Calculated properties

compound, symmetry, case, theory, remark, result
reaction Rh(Me-amd)(CO)2* → Rh(CO)2* + Me-amd* on Si-terminated MnP-type RhSi(011) (axes b < a < c), -, "Me-amd: N,N'-dimethylacetamidinate", optB88-vdW//rev-vdW-DF2, this method puts whole depositions too far uphill, reaction energy (each species adsorbed separately) -0.73 eV
phosphosilicate glass with one P to eight Si (modelled as Si32P4O74), -, "one NH3 molecule, at one cell's lowest site, centred 2.22 Å from the nearest atom of the undisturbed glass, closest contact H to O 1.91 Å, at rest", r²SCAN+rVV10, the glass is a bond-switching model, harmonic wavenumber of the guest with the glass held still (7th highest mode) 890 cm-1; harmonic wavenumber of the guest with the glass held still (8th highest mode) 810 cm-1; harmonic wavenumber of the guest with the glass held still (9th highest mode) 450 cm-1; harmonic wavenumber of the guest with the glass held still (10th highest mode) 370 cm-1; harmonic wavenumber of the guest with the glass held still (11th highest mode) 340 cm-1; harmonic wavenumber of the guest with the glass held still (12th highest mode) 270 cm-1
"ferroelectric orthorhombic phase of ZrO2 with 6.25% Ge on cation sites, the dopants filling neighbouring cation layers perpendicular to [010] one after another", -, "no applied stress, Zr30Ge2O64 supercell, polarization reversed uniformly by way of the tetragonal phase", DFT (r2SCAN), the same calculation in r2SCAN+rVV10 missed its lab check; real films switch at far lower fields, intrinsic coercive field from the path's steepest slope (forward) 9.1 MV/cm; intrinsic coercive field from the path's steepest slope (backward) 8.9 MV/cm
non-crystalline InGaZnO4 formed by cooling at 270 kelvin per picosecond, -, "Ga atom (bonded to 5 O at 1.82 to 2.12 Å), no defects, quench #8", r²SCAN with semicore states, such values missed their lab check; a learned potential made the glass, quadrupole coupling C_Q of ⁷¹Ga 21.8 MHz
AlN(0001) surface with three quarters of its outermost Al atoms capped by OH and the remainder by H2O, -, "etch step *Al + *OH + HF(g) + HF(g) → *Al-F + HF(g) + H2O(g) (HF turning OH into H2O, with a second HF as the proton's relay), 1.00 nm² supercell", rev-vdW-DF2//r²SCAN+rVV10, "not checked against measurements; the polar slab has an unscreened field; the surface is metastable, as it has a lower form", "reaction energy (from the separated reactants to the separated products, at the best site found) -0.49 eV"
the gas-phase reaction SiCl4 → SiCl3 + Cl, -, -, PBE0-D3(BJ), -, Si-Cl distance to the leaving ligand in the reactant 2.022 Å; total Wiberg-Mayer bond order to the leaving ligand 0.91; relaxed force constant of the bond that breaks 307 N/m; Bader charge on the leaving ligand in the reactant -0.74 e; electronic dissociation energy to unrelaxed fragments 450 kJ/mol
CaF2, Fm-3m, W on Ca's site, hybrid DFT (HSE06), a further charge may be stable, lowest stable charge 0.00 e
bare Co(0001), -, "reaction MoO2Cl2 → MoOCl2* + O* at a full inhibitor layer of (dimethylamino)trimethylsilane (bound by SiMe3(NMe2) → SiC5H14N* + ½ H2; 2.0 per nm²), 1.47 nm² cell", r²SCAN+rVV10, not checked against measurements; its electronic state is in doubt, "transition-state energy (relative to the separated reactants) -1.85 eV; activation barrier (from the adsorbed state) 0.93 eV; shift of the transition-state energy by the inhibitor (inhibited less uninhibited surface, each at its best site) 0.15 eV"
Ru(cymene)(chd) adsorbed on Ru(0001), -, "chd: 1,3-cyclohexadiene, cymene: p-cymene", rev-vdW-DF2, this method missed its lab check on binding energies, harmonic free energy of adsorption at 10 Pa (200 °C) -0.48 eV; harmonic free energy of adsorption at 10 Pa (300 °C) -0.18 eV; harmonic free energy of adsorption at 10 Pa (400 °C) 0.11 eV
amorphous In-Ga-Zn oxide (In:Ga:Zn = 2:1:1), -, "O atom (neighbours Zn at 1.97 Å (which has 4 O), In at 2.06 Å (5 O), In at 2.12 Å (5 O)), defect-free, quenched sample 1, 1 eV broadening, energy scale calibrated to ZnO's measured peak", r²SCAN with a full core hole, such values missed their lab check; a learned potential made the glass, onset of the O K-edge absorption (where the cross-section reaches 0.25 Mb) 531.24 eV; centroid of the O K-edge absorption (over 528 to 548 eV) 538.05 eV; peak energy of the O K-edge absorption (1st of 4 peaks) 532.9 eV; peak energy of the O K-edge absorption (2nd of 4 peaks) 537.0 eV; peak energy of the O K-edge absorption (3rd of 4 peaks) 539.7 eV; peak energy of the O K-edge absorption (4th of 4 peaks) 543.7 eV
"disordered RuO2 layer on Ru(0001), with 3.8 OH per nm² (a model of ruthenium's native oxide)", -, "reaction Ru(tmm)(CO)3 → Ru(tmm)(CO)2* + CO (Ru(tmm)(CO)3 = tricarbonyl(trimethylenemethane)ruthenium) at a full inhibitor layer of bis(dimethylamino)dimethylsilane (bound by SiMe2(NMe2)2 + H* → SiC4H12N* + C2H7N; 1.9 per nm²), less one molecule per cell,, 1.57 nm² surface unit cell, gas-phase pressure of 10 Pa", transition-state theory on optB88-vdW//r²SCAN+rVV10, not checked against measurements; an unconfirmed saddle; its electronic state is in doubt; one patch of a glass that a learned potential made; with estimated vibrations, "log10 of the net rate per site in s⁻¹, ignoring competing reactions (150 °C) -8.0; log10 of the net rate per site in s⁻¹, ignoring competing reactions (250 °C) -6.7; log10 of the net rate per site in s⁻¹, ignoring competing reactions (350 °C) -5.8"
gas-phase reaction Cr(CO)5(NH3) → Cr(CO)5 + NH3, -, -, a collision-limit estimate on CCSD(T)//PBE0-D3(BJ), not checked against measurements; the program warned about an electronic state, log10 of an upper bound on the high-pressure rate constant in s⁻¹ (200 °C) 3.9; log10 of an upper bound on the high-pressure rate constant in s⁻¹ (300 °C) 6.3; log10 of an upper bound on the high-pressure rate constant in s⁻¹ (400 °C) 8.0
"zinc and niobium co-doped zinc blende GaN, 33.3 at.% Zn and 16.7 at.% Nb on the cation sublattice", -, "unstressed, disorder represented by a single Ga24Zn16Nb8N48 quasirandom cell", DFT-PBEsol, not checked against measurements, energy relative to the wurtzite phase 26.9 meV per formula unit
an N dangling bond (backed by two Si) near the interface of Si3N4 on Si(001), -, "1.6 Å into the amorphous Si3N4 from interface 1, total charge 0, reaction: N-H + H′2 → N-H′ + HH′", r²SCAN+rVV10 + transition-state theory with a kT/h prefactor, "one path at one site in one model; more than one step, with one saddle converged; not checked against measurements", log10 of the zero-point-corrected forward rate per second (at 125 °C) -14.5; log10 of the zero-point-corrected forward rate per second (at 400 °C) -3.1; log10 of the zero-point-corrected reverse rate per second (at 125 °C) -14.5; log10 of the zero-point-corrected reverse rate per second (at 400 °C) -3.1
"dehydrated a-SiO2 (strained, exposed Si sites, 1.4 free OH nm⁻²)", -, "O atom (in C3H6O; bonded to C, and to Si of the surface) of reacted acetone (inserted into a surface Si-O bond), surface coverage 0.69 nm⁻²", r²SCAN ΔSCF on r²SCAN+rVV10 geometries, "not checked against measurements; one small patch, and a learned potential made the glass; the surface is metastable, as it has a lower form; other products may be lower", core-level O 1s binding-energy shift (relative to O bonded to C in gaseous acetone) 0.15 eV; initial-state part of the O 1s shift (relative to O bonded to C in gaseous acetone) 1.29 eV; final-state (screening) part of the O 1s shift (relative to O bonded to C in gaseous acetone) -1.14 eV
cubic Ta, "Im-3m, no. 229", "freestanding 1.4-nm-thick (110)-oriented thin film, number of atomic layers N = 6", RPBE on rescaled r²SCAN geometries, -, density of states at the Fermi level 1.31 states/(eV atom)
a-Si3N4 with 4.3 F/nm² and 4.3 NH/nm², -, "reaction F* + BuSH → SBu* + HF (BuSH = butanethiol), 1.16 nm² surface unit cell", HSE06-D3(BJ)//r²SCAN+rVV10, not checked against measurements; its edge-sharing tetrahedra may be unusually reactive; one patch of a glass that a learned potential made; the slab has a lower form, reaction energy (from the separated reactants to the adsorbed products) 0.12 eV; reaction energy (from the separated reactants to the separated products) 0.51 eV; desorption energy of the gaseous product 0.39 eV
amorphous Al2O3 with 7.2 OH per nm², -, "Mo(CO)6 adsorbed on a full inhibitor layer of benzotriazole (bound by benzotriazole + OH* → C6H4N3* + H2O; 3.6 per nm²), less one molecule per cell,, 1.11 nm² cell", rev-vdW-DF2//r²SCAN+rVV10, not checked against measurements; includes a rearrangement of the surface; one patch of a glass that a learned potential made; the slab has a lower form, molecular adsorption energy (negative if bound) -0.64 eV
Au adatom on a freestanding 1T-phase HfSe2 monolayer, -, -, r²SCAN+rVV10 with spin–orbit coupling, such values missed their lab check, transition level above valence band (+1/0) 0.57 eV; transition level below conduction band (+1/0) 0.22 eV; transition level relative to the vacuum level (+1/0) -5.15 eV; transition level above valence band (0/-1) 0.75 eV; transition level below conduction band (0/-1) 0.03 eV; transition level relative to the vacuum level (0/-1) -4.96 eV
"a-Si2N2O surface with 1.7 NH2 nm⁻², 3.4 OH nm⁻² and 3.4 NH nm⁻²", -, "reaction O-H* + HfCp(NMe2)3 → O-Hf(C5H5)(NMe2)2* + HNMe2 (HfCp(NMe2)3 = (cyclopentadienyl)tris(dimethylamido)hafnium), 1.18 nm² surface unit cell", r²SCAN+rVV10, one patch of a glass that a learned potential made; the slab has a lower form, Bader charge of the reacting O atom at the transition state -1.55 e; Bader charge of the reacting H atom at the transition state 0.56 e; Bader charge of the reacting Hf atom at the transition state 2.35 e; Bader charge of the reacting N atom at the transition state -1.24 e
"N-doped amorphous In-Ga-O (one N_O, In:Ga = 1:2)", -, "at an O site with original Ga–O bond lengths of 1.87, 1.88 and 2.04 Å", DD-PBE0, "a learned potential made the glass; not checked against measurements, and a related check on crystals missed; one site in one model", transition level below conduction band (+1/-1) 1.27 eV; transition level above valence band (+1/-1) 2.73 eV
α-AlF3(01-12) with one added AlF3 unit, -, "ligand transfer F* + SiCl3(CH3) → Cl* + SiFCl2(CH3), which hands Cl to the added Al atom (originally bonded to 5 F), 1.92 nm² cell", r²SCAN+rVV10, -, length of the new Cl-Al bond in the product 2.06 Å
W(110) + 3.5 F nm⁻² (terrace), -, "etch step *WF + *F → WF2(g) (the W is an adatom, and takes F from the terrace), surface unit cell of 1.13 nm²", transition-state theory on RPBE//r²SCAN+rVV10, not checked against measurements; the products lie above the transition state, log10 of the rate constant of crossing the barrier in s⁻¹ (25 °C) 4.9; log10 of the rate constant of crossing the barrier in s⁻¹ (250 °C) 8.3; log10 of the rate constant of crossing the barrier in s⁻¹ (600 °C) 10.1
zinc-blende SiGe, -, "interstitial hydrogen next to a missing silicon atom, an ordered alloy, charge 0, spin 1/2, about Cs symmetry, nucleus: Si with 4 Ge at 2.40 to 2.41 Å, 2.4 Å from the atom with the most spin, mean of 2 alike", DD-PBE0 on HSE06 geometries, the isotropic part lacks core polarization, isotropic ²⁹Si hyperfine coupling a -7.49 MHz; axial ²⁹Si hyperfine coupling b (A∥ = a + 2b) -3.89 MHz